First-principles data

PBEsol run on Hg2Zn5Se2Te5 in R3m, #160 finished: formation energy from the elements = -0.3 eV/atom
r2SCANh run on CdHg3S4 in P-43m, #215, biaxially strained by -3% in the (110) plane finished: theoretical VBM–CBM gap = 0.7 eV
r2SCAN run on Y3In2N5 in Immm, #71 finished: mean atomic volume = 14 Å³ per atom
AM05 run on Y3AlO6 in R3, #146, external pressure of 9 GPa (remark: doubtful) finished: harmonic mean of the directional hole effective masses = 2.071 mₑ